Computed values

amorphous InGaO_x (In/Ga = 1/5), Ga atom (bonded to 4 O; 3.46 Å from the defect) at interstitial H (charge +1; as a hydroxyl; nearest metals Ga at 2.4 Å, Ga at 2.5 Å, Ga at 2.6 Å, Ga at 3.0 Å and Ga at 3.4 Å) by r²SCAN (remark: not checked against measurements; a learned potential made the glass; without the cell's charged background, about 0.2 eV higher per unit of positive charge; with the core hole its sign may differ) -> initial-state Ga 1s core-level binding energy shift relative to the Ga average in the defect-free film 0.15 eV, initial-state ΔBE(Ga 1s) vs. the same atom without the defect 0.00 eV
uncoated NiAl(110) substrate, ordered monolayer of the carboxylic acid C7HF5O2 (R-COOH → RCOO* + ½ H2, R = pentafluorophenyl), areal density 2.89 nm⁻², 1-molecule supercell by optB88-vdW on rev-vdW-DF2 geometries (remark: this kind of calculation missed its lab check; such changes were mostly too negative; noisy by about 0.05 eV) -> WF shift vs. uncoated substrate -0.26 eV